Computed values

wurtzite AlN with 4.17% Ca and 4.17% Zr on the cation sublattice, stress-free, one quasi-random Al44Ca2Zr2N48 cell by HSE (remark: the same calculation in r2SCAN+rVV10 missed its lab check) → in-plane optical dielectric constant (perpendicular to c) 4.32, high-frequency dielectric constant parallel to the c axis 4.52
a-InGaZnO (In:Ga:Zn = 5:1:6), O atom (neighbours In at 2.13 Å (which has 6 O), In at 2.20 Å (6 O), In at 2.25 Å (6 O), In at 2.30 Å (6 O)), defect-free, quenched sample 3, rearranged to a lower form, 1 eV broadening, energy scale calibrated to ZnO's measured peak by r2SCAN with a full core hole (remark: not checked against measurements; a learned potential made the glass) → O K-edge XAS peak cross-section (1st of 3 peaks) 1.17 Mb, σ$_{peak}$ (O K-edge, 2nd of 3 peaks) 0.69 Mb, oxygen K-edge X-ray absorption cross section at peak 3 of 3 0.84 Mb
am-InGaZnO$_{4}$, O atom (bonded to 1 In and 2 Zn; 3.22 Å from the defect) at an O vacancy holding one H (charge +1; as H on metal; the missing O was bonded to 1 In and 3 Zn; nearest metals Zn at 1.8 Å, Zn at 2.0 Å, In at 2.2 Å, Zn at 2.6 Å and Ga at 3.3 Å) by r²SCAN (remark: such values missed their lab check; a learned potential made the glass) → ¹⁷O quadrupolar coupling constant C_Q 5.29 MHz, EFG asymmetry parameter η 0.53
C54-TiSi$_{2}$, tin replacing silicon (Sn$_{Si}$) by GGA-PBEsol (remark: not checked against measurements) → trace of the relaxation volume tensor 10.0 Å3, formation energy sensitivity to equibiaxial tensile strain in the (001) plane, ∂E$_{form}$/∂ε -157 meV/%, strain derivative of the defect formation energy under uniaxial tension along [100] -74 meV/%
bixbyite In2O3 (space group Ia-3), Bi on In's site, in its lowest form at each charge by HSE (remark: not checked against measurements) → V$_{rel}$ (q = 0) 9.5 Å3, lower bound over defect orientations of the formation energy change per unit tensile biaxial strain in the (001) plane, defect charge 0 -109 meV/%, (dE_f/dε_∥)_max over orientations, (001) biaxial strain, tension positive, q = 0 -99 meV/%, lowest slope of formation energy vs. tensile strain among defect orientations, uniaxial stress along [110], charge 0 -56 meV/%, strain derivative of the defect formation energy for uniaxial stress along [110] (tensile strain positive), charge state 0, maximum over defect orientations -11 meV/%
amorphous In-Ga-Zn oxide (In:Ga:Zn = 4:2:3), O atom (bonded to 2 In and 1 Ga at 1.82 to 2.13 Å), defect-free, quenched sample 6 by HSE06 on r2SCAN geometries (remark: such values missed their lab check; a learned potential made the glass) → ¹⁷O quadrupolar coupling constant C_Q 4.84 MHz
CH3NCHC adsorbed on Co/Si-terminated CoSi(100) by optB88-vdW//rev-vdW-DF2 (remark: the same calculation in rev-vdW-DF2 missed its lab check) → formation energy (gas-phase references: CH$_{4}$, NH$_{3}$, H$_{2}$) 2.88 eV
BaIrGe3 (space group I4mm), r2SCAN structure by LAK + Boltzmann transport with a constant mean free path (remark: the same calculation in r2SCAN missed its lab check; the mean Hall coefficient's sign depends on the scattering that is assumed) → weak-field ordinary Hall coefficient at 295 K with the magnetic field along the a axis -1.27 ×10⁻¹⁰ m³/C, low-field ordinary Hall coefficient R$_{H}$ at 295 K for B ∥ c 2.26 ×10⁻¹⁰ m³/C, 295 K ordinary Hall coeff. (low field, avg. over directions, − for electrons, + for holes) -0.096 ×10⁻¹⁰ m³/C
Σ9 (111)/(-1-15)[1-10] asymmetric tilt grain boundary in bcc Mo by RPBE (remark: not checked against measurements) → W$_{sep}$ (work of separation) 3.73 J m⁻²
gaseous Ru(NH2)2, name: diamidoruthenium by CCSD(T)//ωB97X-D3(BJ) (remark: not checked against measurements; a structure keeps a stray imaginary mode) → vertical detachment energy (VDE) of the anion 1.29 eV
clean (111) surface of copper, surface Cu atom (bonded to 9 Cu, and to C of the adsorbate; level with the adsorbate-free surface's top heavy atom) beside intact adsorbed HCHO, coverage 1.14 per nm² by r2SCAN on r2SCAN+rVV10 geometries → ground-state QTAIM charge of Cu 0.08 e, Bader atomic charge q(Cu) in the core-hole final state, hole charge counted 0.54 e
the aqueous cleavage of the Al-O bond of Al(OH)2(H2O)-OSi(OH)3 (a cluster model of a silicate of Al) by HF2⁻, 3 further explicit waters, etchant at 1 mol/L, a path on which the metal first binds the new group by PBE0-D3(BJ)/SMD//B3LYP-D4 (remark: this method missed its lab check; the metal has fewer neighbors than in many solids, so may react far more easily than its film; the metal may hold too few waters; ωB97M-V's barriers on metals are below measured ones; forms with a further bridge, which can be much lower, were left out) → Gibbs free energy of activation ΔG‡ at 25 °C for the greatest climb from the reactants or any previously reached minimum 57.2 kJ mol⁻¹, lg(k/s⁻¹) per bond from Eyring theory at 25 °C and c(etchant) = 1 mol/L 2.8
gaseous WH2F3⁺, singlet, cation of: trifluorodihydridotungsten by ωB97X-D3(BJ) → W–H distance (center to ligand) 1.668 angstrom, W–F distance (center to ligand) 1.785 angstrom, smallest angle subtended at tungsten by two bonded fluorine atoms 103 deg, largest angle subtended at W by two F atoms 154 deg, minimum bond angle θ(F–W–H) 84 deg, widest F–W–H angle 119 deg
amorphous HfO$_{2}$ surface with an OH density of 6.7 nm⁻², reaction [C4H9O3P]H* + HfI4 → [C4H9O3P]HfI3* + HI at a full inhibitor layer of butylphosphonic acid (bound by BuPO3H2 + OH* → PC4H10O3* + H2O; 3.3 per nm²), less one molecule per cell,, 1.19 nm² cell by r2SCAN+rVV10 (remark: one patch of a glass that a learned potential made) → atoms-in-molecules (AIM) charge of the reacting O atom at the transition state -1.48 e, atoms-in-molecules (AIM) charge of the reacting H atom at the transition state 0.26 e, atoms-in-molecules (AIM) charge of the reacting Hf atom at the transition state 2.33 e, atoms-in-molecules (AIM) charge of the reacting I atom at the transition state -0.24 e
gaseous CrO, name: chromium monoxide by B2GP-PLYP-D3(BJ)//ωB97X-D3(BJ) (remark: this method's mean absolute error is over its lab check's limit; spin-contaminated) → AIE 8.23 eV
elementary step *Al(N(CH$_{3}$)$_{2}$)2F → *Al(N(CH$_{3}$)$_{2}$)F + *N(CH$_{3}$)$_{2}$ over the Al–Co-terminated CoAl (110) facet by RPBE//rev-vdW-DF2 (remark: the barrier may be far too high, as the path may not begin at the reactant's lowest pose) → activation energy (E$_{a}$) relative to the adsorbed reactant state 0.81 eV, transition-state energy referenced to the vapour-phase reactant -0.25 eV